First-principles data

SnBiSbSe$_{4}$, 2D sheet; HSEsol; calculated bandgap 0.80 eV